Calculated properties

RPBE predicts that the (0001) face of trigonal Mg$_6$Ni$_3$CdZn$_2$Sb$_3$Te$_6$ (space group No. 156) has a DFT-RPBE adsorption energy E$_{ads}$ of H of -0.24 eV.